Calculated properties

Compound & Space group & System & Method & EA [eV] \\
\hline
ordered PtS$_{0.5}$Se$_{1.5}$ & P2$_1$/m, No. 11 & 2D sheet, number of layers: 1 & rMS-RPBEl & 4.1 \\